LAK on r2SCAN geometries predicts that an O atom (bonded to 2 In and 1 Ga at 1.90 to 2.14 Å) in a-In-Ga-O (cation ratio In:Ga = 1:1) (pristine structure from quench run 6) (remark: such values missed their lab check; a learned potential made the glass) has a ¹⁷O NMR quadrupolar coupling parameter C_Q of 5.48 MHz.
r2SCAN+rVV10 gives wurtzite Al0.67Sc0.33N with Ca on 8.33% of the cation sites and Si on 8.33% of the cation sites (stress-free, one quasi-random Al24Sc16Si4Ca4N48 cell, uniform polarization reversal through the layered hexagonal structure) a mean distance moved by the anions relative to the cations of 1.055 Å and an effective charge per anion over the polarisation reversal path of -3.05 e.
r2SCAN with half a core hole gives an O atom (neighbours Ga at 1.91 Å (which has 3 O), Zn at 1.94 Å (4 O), Zn at 2.11 Å (4 O), Zn at 2.13 Å (4 O); 2.37 Å from the defect) at an O vacancy (charge 0; the missing O was bonded to 2 Ga and 1 Zn; nearest metals Ga at 1.4 Å, Ga at 1.5 Å, Zn at 2.1 Å, Zn at 3.1 Å and Ga at 3.1 Å) in a-Ga-Zn-O (cation ratio Ga:Zn = 2:1) (remark: such values missed their lab check; a learned potential made the glass) a chemical shift of the O K absorption edge onset vs. the same atom with the defect absent of -0.50 eV and an O K-edge NEXAFS centroid shift referenced to the same atom without the defect of -0.19 eV.
HSE06 on r2SCAN geometries predicts that an O atom (bonded to 3 Ga; 3.09 Å from the defect) at an O vacancy (charge +2; the missing O was bonded to 2 Ga; nearest metals Ga at 2.5 Å, Ga at 2.9 Å, Ga at 3.2 Å, Ga at 3.4 Å and Ga at 3.6 Å) in Ga₂O₃ in the amorphous phase (remark: such values missed their lab check; a learned potential made the glass; includes a lasting rearrangement of the glass) has a ¹⁷O NMR quadrupolar coupling parameter C_Q of 5.93 MHz.
r2SCAN with semicore states gives an O atom (bonded to 2 Ga at 1.77 to 1.78 Å) in a-In-Ga-O (cation ratio In:Ga = 1:2) (pristine structure from quench run 8) (remark: such values missed their lab check; a learned potential made the glass; the sign means little, as η is near 1) a ¹⁷O NMR quadrupolar coupling parameter C_Q of -5.06 MHz.
r2SCAN on r2SCAN+rVV10 geometries predicts that a C atom (in C2H6N; bonded to 3 H and N; one of 2 alike) of the adsorbed product of the step Ta(NMe2)5 → Ta(NMe2)4* + NMe2* on clean anatase TiO₂(101) (coverage = 0.86/nm2) (remark: the product may have lower forms) has a ground-state Bader charge of C of 0.38 e, a Bader charge of C with the core hole (hole charge included) of -0.74 e, a Bader electron gain ΔN of the adsorbate in response to core ionization (overestimates the transferred charge) of 0.27 and a CLS_max − CLS_min for C 1s over like atoms (initial state) of 0.07 eV.
HSE06 hybrid DFT predicts that La on Hf's site next to Zr on Hf's site in monoclinic HfO2 (P21/c) (charge +1, spin 1, about C1 symmetry, nucleus: La with 7 O at 2.31 to 2.42 Å, part of the defect, 2.34 Å from the atom with the most spin) (remark: the isotropic part lacks core polarization) has an isotropic HFCC for lanthanum-139 of 93.5 MHz and a lanthanum-139 axial hyperfine parameter b (with A∥ = a + 2b) of -17.2 MHz.
rev-vdW-DF2 predicts that inward migration of phosphorus at the stepped (211) surface of iridium (1.4 P/nm², most stable site at depth ≤ 2.15 Å → most stable site at 2.15–4.3 Å depth) (remark: not checked against measurements; a host atom moved far off its site; metastable, as a structure with a displaced host atom lies lower; the saddle leads to a state with a displaced host atom; not the effective barrier, as the route passes a lower minimum that would trap the atom) has an ETS − EIS without zero-point energy of 2.95 eV.
r2SCAN meta-GGA gives an O atom (of a hydroxyl; neighbours Zn at 2.06 Å (which has 4 O), In at 2.08 Å (5 O), Zn at 2.26 Å (5 O); H at 1.039 Å; 1.04 Å from the defect) at an O vacancy holding two H (charge +2; as one H on metal and a hydroxyl; the missing O was bonded to 3 In and 1 Zn; nearest metals In at 2.0 Å, Zn at 2.3 Å, In at 2.4 Å, In at 2.8 Å and Zn at 2.8 Å) in amorphous indium gallium zinc oxide with an atomic ratio of In:Ga:Zn = 2:1:3 (remark: not checked against measurements; a learned potential made the glass; without the cell's charged background, about 0.2 eV higher per unit of positive charge; with the core hole its sign may differ) an initial-state oxygen 1s core-electron binding energy minus its mean value in the film without defects of 0.64 eV and an O 1s binding energy shift without final-state effects, relative to the same atom in the absence of the defect of 0.89 eV.
rev-vdW-DF2 predicts that the reaction HCOOH* + F* → HCOO* + HF* on Rh(111) precovered with 9.9 F per nm² (1.01 nm² cell) (remark: this method missed its lab check on clean surfaces' barriers; an adsorbed state may be short-lived; only an estimate, as no saddle converged) has an ETS − E(separately adsorbed products) of 1.31 eV.
HSE06 hybrid DFT gives a titanium dopant on a zinc site (Ti_{Zn}) in zinc-blende ZnSe (most stable geometry for each charge state) (remark: not checked against measurements) a principal value of the isotropic elastic dipole tensor, P, for q = 0 (positive = expansive) of 3.4 eV.
r2SCAN meta-GGA predicts that a Zn atom (bonded to 4 O; 2.95 Å from the defect) at an O vacancy with one H 3.7 Å away (charge -1; as H on metal; the missing O was bonded to 4 Zn; the metals nearest to the vacant site are Zn at 1.3 Å, Zn at 1.7 Å, Zn at 1.7 Å, Zn at 2.8 Å and In at 3.3 Å) in a-In-Zn-O (cation ratio In:Zn = 1:3) (remark: not checked against measurements; a learned potential made the glass; it may ionize in a larger cell; metals trap two of the electrons, and in HSE06 such forms are almost never as stable as charge +1; includes a lasting rearrangement of the glass; without the cell's charged background, about 0.2 eV higher per unit of positive charge; with the core hole its sign may differ) has an initial-state zinc 1s core-electron binding energy minus its mean value in the film without defects of -0.37 eV and a Zn 1s binding energy shift without final-state effects, relative to the same atom in the absence of the defect of -0.07 eV.
r2SCAN on HSE06 geometries gives a germanium dopant on an aluminum site neighboring a carbon dopant on an aluminum site (Ge_{Al}–C_{Al}) in sapphire (Al₂O₃) (charge +1, spin 1/2, about C3 symmetry, nucleus: O with 1 C at 1.39 Å and 3 Al at 1.97 to 2.16 Å, 1.39 Å from the atom with the most spin, mean of 3 alike) (remark: in a test radical the isotropic part was over 25% off the all-electron value) a Fermi contact hyperfine coupling a_iso of ¹⁷O of -22.1 MHz and a uniaxial hyperfine constant b of the oxygen-17 nucleus (A∥ = a + 2b) of -13.7 MHz.
PBE0-D3(BJ)//ωB97X-D3(BJ) predicts that the gas-phase ion-pair formation e⁻ + YCl3(thf) → YCl2(thf)⁺ + Cl⁻ + e⁻ (thf: tetrahydrofuran) (remark: not checked against measurements) has a thermochemical threshold at 0 K of 7.33 eV.
transition-state theory on PBEsol gives a single Pt adatom on Pt(111) under 1.5% of biaxial tension (remark: not checked against measurements) a hopping rate per path in the easiest direction at 25 °C of 2e+06 s⁻¹, a hopping rate per path in the easiest direction at 100 °C of 3.3e+07 s⁻¹, a hopping rate per path in the easiest direction at 250 °C of 8e+08 s⁻¹ and a hopping rate per path in the easiest direction at 400 °C of 4.7e+09 s⁻¹.
G0W0 from r2SCAN + r2SCAN relaxation energies gives Ru on Al's site in Al7BN8 (Cm) (an ordered alloy, on the 4b site with 4 N neighbours at a mean 1.90 Å) (remark: less sure for a partly filled d or f shell; the host's gap may be too narrow; not converged with the cell's size; not checked against measurements) a (+2/+1) CTL above the VBM of 1.76 eV and a (+1/0) CTL above the VBM of 2.71 eV.
ωB97M-V//ωB97X-D3(BJ) predicts that the reactant complex of the gas-phase protolysis Sn(NH2)3Cl + NH3 → Sn(NH2)4 + HCl (singlet) (remark: not checked against measurements) has a relative enthalpy at 298 K (vs. separated reactants) of -29.0 kJ/mol.
TASK on r2SCAN geometries gives InP (F-43m) with As on 6.25% of the P sites (1.2×10²¹ cm⁻³) (periodic array of neutral dopants, at the undoped r2SCAN+rVV10 lattice, no spin-orbit coupling) (remark: the same calculation in HSE06 missed its lab check) a computed shift in bandgap energy from the undoped to the doped crystal (host-like band edges) of -0.040 eV.
DD-PBE0 gives N on O's site in amorphous In-Ga-Zn oxide (In:Ga:Zn = 1:2:1) (at an O site originally bonded to Ga at 1.82 Å, Ga at 1.87 Å, In at 2.08 Å) (remark: a learned potential made the glass; not checked against measurements, and a related check on crystals missed; a single hole may be bound too weakly; one site in one model; includes a lasting rearrangement of the glass) an effective electron correlation energy (U) of 0.74 eV.
RPBE on rescaled r2SCAN geometries gives one additional He atom incorporated in an amorphous Ti₄₂Si₈N₅₀ matrix (mean of the supercells, without zero-point correction) (remark: not checked against measurements; a cell of the glass isn't fully settled; the settled glass's own saddles weren't calculated, which makes the barrier unsure; for H in metallic glasses such barriers are mostly above the measured ones; a learned potential made the glass) an EP per atom, from He gas of 2.69 eV.
RPBE//rev-vdW-DF2 gives AlCl₃* on Al/Ir-terminated IrAl(110) precovered with 7.8 Cl*/nm² (A = 1.02 nm²) (remark: the same calculation in rev-vdW-DF2 missed its lab check on clean surfaces; an adsorbed state may be short-lived; it may split as it lands) a ΔE_ads (negative for stable adsorption) of 2.65 eV and a shift in adsorption energy vs. the clean surface (positive if weaker) of 3.73 eV.
ωB97M-V/SMD//B3LYP-D4 with no outer waters predicts that the aqueous conversion of [Hf(C4H2O4)(OH)2(H2O)5] (dodecahedral, singlet, ligand bound by 1 carboxyl O) to [Hf(C4H2O4)(OH)2(H2O)2] (octahedral, singlet, ligand bound by 2 carboxyl O) (balanced by liquid water; ligand, in any protonation state: maleate) (remark: not checked against measurements) has a standard Gibbs energy change (ΔG°, 25 °C) of -34.8 kJ/mol.
RPBE-D3//r2SCAN+rVV10 predicts that atomic N adsorbed on bare 4H-SiC(11-20) (adsorbate loading of 0.93 per nm²) (remark: the same calculation in r2SCAN+rVV10 missed its lab check; a bond of the surface opens) has a binding energy to the surface (negative if bound) of -4.39 eV and an adsorption energy with respect to 1/2 N₂(g) of 0.67 eV.
r2SCAN on PBEsol geometries predicts that a random distribution of Pt on the W sublattice of W (Im3̄m, No. 229) (N_defects/N_sites = 3.0/100) has an approximate W share of the projected DOS at the Fermi level of 94 % and an approximate Pt share of the projected DOS at the Fermi level of 6 %.
r2SCAN on HSE06 geometries predicts that a silicon dopant on a phosphorus site (Si_{P}) in 3C-GaP (charge 0, spin 1/2, about Cs symmetry, nucleus: P with 4 Ga at 2.35 to 2.38 Å, 3.84 Å from the atom with the most spin) (remark: probably depends on the cell's size; sensitive to the k-mesh) has an atomic spin population (Voronoi partitioning) of 0.026 electrons.
HISS predicts that an aluminum-site vacancy neighboring a gallium dopant on an aluminum site (V_{Al}–Ga_{Al}) in wurtzite AlN (P6₃mc, No. 186) (total magnetic moment 1 μB for q = -2 and 0 μB for q = -3, metastable configuration at q = -2) (remark: such values missed their lab check) has a PL FWHM (0 K, electron capture, initial charge -2) of 0.55 eV and an emission FWHM at 0 K for hole capture in charge state -3 of 0.53 eV.
r2SCAN+rVV10 gives an Al atom (in C4H10AlO; bonded to O and C, and to 2 N and Ga of the surface) of reacted AlMe2(OiPr) (split into C4H10AlO (on Ga and N) and CH3 (on Ga)) on bare GaN (101̄0) substrate (coverage = 1.01/nm2) (remark: other products may be lower) an Al–O bond length of 1.86 Å, an Al–C bond length of 1.95 Å, a shortest adsorbate–surface Al–N distance of 1.89 Å, a d_max(Al–N_surf) of 2.13 Å, a d(Al–Ga_surf) of 2.53 Å and a vertical position with respect to the top non-H surface atom prior to adsorption of 1.4 Å.
r2SCAN meta-GGA predicts that an extra Ir atom in amorphous SrTiO3 (charge -1, mean over cells' lowest sites) (remark: a learned potential made the glass) has a net Bader charge of Ir of -0.46 e and a total spin moment of the cell of 0.0 μ_B.
optB86b-vdW predicts that a bilayer of boron phosphide on WSSe (S-W-Se from the bottom) sliding from AbA Ba to AbA Cb stacking (stacking order: bottom → top, anions: uppercase, in-plane lattices: strained to match) (remark: not checked against measurements; sensitive to the choice of valence shells) has an interlayer binding energy (in AbA Cb stacking) of 24.56 meV/Å², a sliding barrier (out of AbA Cb stacking) of 24.21 meV per unit cell, a sliding barrier per area (out of AbA Cb stacking) of 2.694 meV/Å², a sliding barrier (out of AbA Ba stacking) of 0.58 meV per unit cell and a peak interlayer shear stress (out of AbA Cb stacking) of 509 MPa.
HSE06 hybrid DFT predicts that Ru on Ge's site in rutile GeO2 (P42/mnm) (charge +1, spin 3/2, about D2h symmetry, nucleus: Ge with 6 O at 1.87 to 1.95 Å, 3.48 Å from the atom with the most spin, mean of 4 alike) (remark: the isotropic part lacks core polarization) has a germanium-73 hyperfine tensor eigenvalue closest to zero of -0.36 MHz, an intermediate-magnitude principal value of the ⁷³Ge hyperfine tensor of -0.38 MHz and a germanium-73 hyperfine interaction along the principal axis of strongest coupling of -0.72 MHz.
r2SCAN meta-GGA predicts that dissolved Sb in RuSi (Pm-3m) (rich limits set by the pure elements or spontaneous vacancies, ignoring other compounds) (remark: not checked against measurements) has an equilibrium Ea for interstitial diffusion from the ground-state site, Ru-rich of 9.12 eV and an equilibrium Ea for interstitial diffusion from the ground-state site, Si-rich of 8.85 eV.
r2SCAN meta-GGA gives an In atom (bonded to 6 O; 3.61 Å from the defect) at an O vacancy holding one H (charge +1; as H on metal; the missing O was bonded to 3 In and 1 Zn; nearest metals In at 2.1 Å, Zn at 2.4 Å, In at 2.6 Å, In at 2.7 Å and In at 3.0 Å) in amorphous In-Zn oxide (In:Zn = 2:1) (remark: not checked against measurements; a learned potential made the glass; includes a lasting rearrangement of the glass; without the cell's charged background, about 0.2 eV higher per unit of positive charge; with the core hole its sign may differ) an initial-state indium 1s core-electron binding energy minus its mean value in the film without defects of -0.07 eV and an In 1s binding energy shift without final-state effects, relative to the same atom in the absence of the defect of 0.28 eV.